Simulation summary

compound	system	functional	remark	E_seg vs. substitutional solute in bulk CoSi2 (E_seg < 0: segregation favored) [eV]
Cu on a Co site at the Σ5 (310)[001] symmetric tilt grain boundary of CaF2-type CoSi2	substituting for Co 1.3 Å from the boundary plane, one solute atom per 0.89 nm²	DFT-r2SCAN	not checked against measurements	0.09